DFT results

Formula, Symmetry, Case, Functional, Remark, Result
monoclinic zirconium oxide, P21/c, "Ir_Zr defect, total spin moment of 0 μB in the -1 charge state and 1 μB in the -2 charge state", HISS, one charge is never the lowest (negative U); this method missed its lab check, (−1/−2) thermodynamic transition level above the valence band edge 5.19 eV; (−1/−2) thermodynamic transition level below the conduction band edge 0.94 eV
rhombohedral lanthanum aluminum oxide, -, "Si_Al–N_O pair, ground-state configuration in each charge state", HSE06 hybrid DFT, not checked against measurements, (+4/+1) thermodynamic transition level above the valence band edge 1.26 eV
monoclinic HfO2, P21/c, "vacancy of Hf next to interstitial H, net spin 1 μB at charge 0 and 0 μB at charge -1", r2SCAN meta-GGA, this method missed its lab check, (0/−1) thermodynamic transition level above the valence band edge 0.96 eV; (0/−1) thermodynamic transition level below the conduction band edge 3.62 eV
hexagonal gallium(III) nitride, -, "Sn_Ga–O_N pair, ground-state configuration in each charge state", DD-r2SCAN, the pair may not be bound; not checked against measurements, (+2/0) thermodynamic transition level above the valence band edge 2.72 eV; pressure derivative of the (+2/0) level position above the valence-band maximum 5 meV/GPa; pressure coefficient of the depth of the (+2/0) charge transition level below the conduction band edge 32 meV/GPa
rhombohedral YOF, R-3m, Cr on Y's site, r2SCAN with HSE06 band edges, less sure for a partly filled d or f shell; the carriers may be the host's own; a charge may not be stable; the host's gap may be too narrow; this method missed its lab check, (+3/+2) thermodynamic transition level above the valence band edge 0.97 eV; (+3/+2) thermodynamic transition level below the conduction band edge 5.67 eV; (−1/−2) thermodynamic transition level above the valence band edge 5.85 eV; (−1/−2) thermodynamic transition level below the conduction band edge 0.79 eV
an extra Co atom in amorphous Nb2O5, -, mean over cells' lowest sites, PBEsol on r2SCAN geometries, not checked against measurements; a learned potential made the glass; this method may prefer other sites, (+3/+2) thermodynamic transition level above the valence band edge 1.60 eV
an extra Ni atom in amorphous ZrO2, -, mean over cells' lowest sites, HSE06 on r2SCAN geometries, not checked against measurements; a learned potential made the glass, (+3/+2) thermodynamic transition level above the valence band edge 0.76 eV; (+2/+1) thermodynamic transition level above the valence band edge 3.44 eV; (+1/0) thermodynamic transition level above the valence band edge 4.33 eV
wurtzite AlN, P63mc, "S on N's site next to Ti on Al's site, in its lowest form at each charge", r2SCAN meta-GGA, not checked against measurements, (+1/0) thermodynamic transition level above the valence band edge 3.47 eV; pressure derivative of the (+1/0) level position above the valence-band maximum 7 meV/GPa; pressure coefficient of the depth of the (+1/0) charge transition level below the conduction band edge 35 meV/GPa